YPdAs (Pnma) by DFT-r2SCAN -> formation energy per atom -1.3 eV/atom
Sn2ZnSSe2 (P3m1) by DFT-r2SCAN -> atomic volume 32 Å^3/atom
orthorhombic MgHgS2 (Pmn2_1) by r2SCAN+SOC -> electron effective mass m* 0.20 m0
orthorhombic silicon diselenide by HSE12s -> theoretical minimum vertical band gap 2.898 eV
hexagonal CaZnPb (P6_3mc), P = 0.5 GPa by SevenNet-l3i5 (machine-learned potential) -> atomic volume 25 Å^3/atom
monoclinic In2Ga4AsP3BiSb (C2) by PET-OMAD-S (machine-learned potential) -> formation energy per atom -0.2 eV/atom
rhombohedral KCuF2 (R-3m) by DFT-HSE06 -> formation energy per atom -2.1 eV/atom
Ca2AuO2Br (R-3m), -4.5% biaxial strain in the (0001) plane, other dimensions held by SevenNet-0 (machine-learned potential) -> ΔE vs. the undeformed cell 37.48 meV atom⁻¹, average in-plane stress (tensile positive) -7.152 GPa
rhombohedral Zn3InAlSeS5 (R3) by CAM-B3LYP -> theoretical band gap 5.6 eV
tetragonal Li2LaGaO4 (I-42m) by DFT-r2SCAN -> formation energy per atom -2.6 eV/atom
rhombohedral V2SSeTe2 (R3m) by HLE17 -> magnetic moment per atom 0.5 μ_B/atom
hexagonal YHBr2 (P6_3/mmc) by r2SCAN+rVV10 -> atomic volume 22 Å^3/atom
tetragonal K2NaLiTe2 (P-4m2) by DFT-PBEsol -> bulk modulus B 19 GPa
MoAl (Pmma) by PET-OMAD-S (machine-learned potential) -> formation energy per atom -0.1 eV/atom
TlCdFBr2 (P21/m) by DFT-HSE06 -> theoretical minimum vertical band gap 4.256 eV
trigonal NaFeO6Cl (P312) by MACE-MPA-0 (machine-learned potential) (remark: doubtful: it relaxed to a cell whose proportions differ from the given one's by over 8%; without LO-TO splitting) -> highest-frequency Γ mode without LO–TO splitting 645 cm^-1